{"formula": "magnesium mercury zinc telluride MgHgZnTe3", "sg": "Cm", "case": "Bi_{Hg}, 1 in 6", "xc": "DFT (r2SCAN)", "remark": "doubtful: a missing or small moment may come from starting with too little spin, or none", "substitution energy E_sub [eV]": 1.56}
{"formula": "titanium niobium nitride Ti2Nb3N5", "sg": "C2/m", "xc": "r²SCAN-L", "DOS near E_F (about ±0.2 eV) [states/eV per atom]": 0.444}
{"formula": "La6SbTe3S2", "sg": "C2/m", "xc": "PET-OMat-S (machine-learned potential)", "average volume per atom [Å^3/atom]": 31.2}
{"formula": "barium magnesium silver silicide BaMg2AgSi", "sg": "I4mm", "case": "(100)-oriented surface, 6.8 Å film", "xc": "vdW-DF2", "remark": "doubtful: it includes the strain energy of another functional's geometry", "surface energy σ [J m⁻²]": 0.73}
{"formula": "Mo-Cr compound MoCr", "sg": "Cmmm", "case": "(010)-oriented surface, 6.4 Å film", "xc": "PBEsol+SOC", "remark": "doubtful", "DOS near E_F (about ±0.2 eV) [states/eV per atom]": 1.124, "highest spin moment of any atom [μB]": 1.113, "maximum absolute m_orb over all atomic sites [μB]": 0.016}
{"formula": "Ti4RhAg", "sg": "P4/mmm", "xc": "hybrid DFT (HSE06)", "DOS near E_F (about ±0.2 eV) [states/eV per atom]": 0.430}
{"formula": "Rb2MgFeH6", "sg": "P-3m1", "xc": "MACE-MPA-0+D3(BJ) (machine-learned potential)", "polycrystalline shear modulus in the Voigt-Reuss-Hill approximation [GPa]": 11.09, "E_VRH [GPa]": 29.27, "single-crystal elastic constant C11 [GPa]": 40.49, "single-crystal elastic constant C12 [GPa]": 20.87, "single-crystal elastic constant C13 [GPa]": 1.33, "single-crystal elastic constant C33 [GPa]": 131.4}
{"formula": "BaCaBiBr", "sg": "R-3m", "case": "(10-11) surface, 9.0 Å film", "xc": "DFT (r2SCAN)", "E_vac − E_CBM [eV]": 1.86}
{"formula": "Sn3GeO6", "sg": "R3", "xc": "r²SCANh", "remark": "doubtful: it includes the strain energy of another functional's geometry", "enthalpy of mixing ΔH_mix from the R-3 end members Sn2O3 and Ge2O3 [meV/atom]": 46.20}
{"formula": "Pt-Pd compound Pt4Pd3", "sg": "Immm", "case": "(010)-oriented surface, 3.9 Å film", "xc": "HISS", "DOS near E_F (about ±0.2 eV) [states/eV per atom]": 0.736}
{"formula": "BiSb3Se6", "sg": "P2_1/m", "xc": "DFT (LDA)", "calculated maximum bandgap in the neighbourhood of the Fermi energy [eV]": 0.243, "calculated gap between the highest occupied and lowest unoccupied levels [eV]": 0.243}
{"formula": "rubidium chromium hydride Rb2CrH5", "sg": "P4/mmm", "case": "Co_{Cr}, 1 in 4", "xc": "DFT-PBEsol", "remark": "not the ground state", "calculated gap between the highest occupied and lowest unoccupied levels [eV]": 0.280}
{"formula": "InGaSTe", "case": "Te_{S} (q = 0) in a sheet, 36-atom cell", "xc": "r²SCAN+D4", "remark": "doubtful", "E_vac − E_CBM [eV]": 4.13}
{"formula": "V4InC2As", "sg": "P-6m2", "xc": "DFT (r2SCAN)", "DOS near E_F (about ±0.2 eV) [states/eV per atom]": 0.614}
{"formula": "Nb2AlC MAX phase", "case": "Ag_{Al}, 12.5% Ag", "xc": "r²SCAN+SOC", "DOS near E_F (about ±0.4 eV) [states/eV per atom]": 0.393}
{"formula": "Ge3Si", "sg": "P2_1/m", "case": "(110)-oriented surface, 10.1 Å film, hydrogen-capped", "xc": "hybrid DFT (HSE06)", "E_vac − E_CBM [eV]": 3.08}
{"formula": "La-Au-Zn-Ga compound La2Au3Zn4Ga", "sg": "P-4m2", "xc": "DFT (r2SCAN)", "DOS near E_F (about ±0.4 eV) [states/eV per atom]": 0.588}
{"formula": "W-Mo compound W3Mo", "sg": "Fm-3m", "case": "Ta_{W} (next to 8 W), 1 in 24", "xc": "DFT (r2SCAN)", "remark": "doubtful", "DOS near E_F (about ±0.4 eV) [states/eV per atom]": 0.495}
{"formula": "B2AlIn5Sb4As4", "sg": "Imm2", "xc": "DFT-PBEsol", "formation enthalpy [eV per atom]": 0.10}
{"formula": "Li-Rh-Ga compound LiRhGa2", "sg": "Fm-3m", "case": "V_{Li} (q = 0), 64-atom cell, from the pure elements", "xc": "DFT-PBEsol", "remark": "doubtful", "E_form [eV]": 0.72}
{"formula": "Zr-In-Al compound Zr2InAl", "sg": "Pmmm", "case": "(110)-oriented surface, 10.0 Å film", "xc": "HSE03", "calculated VBM–CBM gap [eV]": 0.00}
{"formula": "Zr-Ni-Au-Al compound ZrNiAuAl", "case": "(10-10) surface slab, about 11 Å thick", "xc": "hybrid DFT (HSE06)", "calculated VBM–CBM gap [eV]": 0.00}
{"formula": "manganese mercury telluride MnHgTe2", "sg": "R-3m", "xc": "DFT (r2SCAN)", "DOS near E_F (about ±0.4 eV) [states/eV per atom]": 0.404, "DOS spin polarization near E_F [%]": 39.11, "highest spin moment of any atom [μB]": 3.942}
{"formula": "barium strontium germanide BaSrGe2", "sg": "Pmc2_1", "xc": "DFT-PBEsol", "average volume per atom [Å^3/atom]": 29.6}
{"formula": "Sn2AsTe", "sg": "R-3m", "case": "I substituting for Te, 1 in 7", "xc": "BLYP", "remark": "doubtful: it includes the strain energy of another functional's geometry", "substitution energy E_sub [eV]": -0.75}
{"formula": "TiMnFeAl", "sg": "F-43m", "xc": "PBEsol+DMFT", "largest lasting magnetic moment of any d shell in the paramagnetic regime [μB]": 2.125, "maximum instantaneous local moment of a d shell [μB]": 2.691}
{"formula": "RuNiGeSi", "sg": "P2_1", "case": "(001)-oriented surface, 13.9 Å film", "xc": "DFT-PBEsol", "vacuum work function [eV]": 4.54}
{"formula": "AlGaSi2O6", "sg": "P31m", "xc": "TASK", "electron band mass [m₀]": 1.15}
{"formula": "CuGa5", "sg": "I4/mcm", "xc": "TM", "remark": "doubtful", "DOS near E_F (about ±0.4 eV) [states/eV per atom]": 0.332}
{"formula": "Zr-Ir-Ni compound ZrIr2Ni", "sg": "P4/mmm", "case": "Co_{Ni}, 1 in 8", "xc": "DFT-PBEsol", "DOS near E_F (about ±0.4 eV) [states/eV per atom]": 0.773}
{"formula": "strontium platinum gold silicide Sr2Pt3AuSi4", "sg": "P-4m2", "case": "Pt_{Au} (q = 0), 40-atom cell, from the pure elements", "xc": "r²SCAN+SOC", "remark": "doubtful: it includes the strain energy of another functional's geometry", "E_form [eV]": -1.05}
{"formula": "In5Te2SeS2", "sg": "R-3m", "xc": "DFT-PBEsol", "remark": "without LO-TO splitting", "highest Γ-point phonon frequency [cm⁻¹]": 167}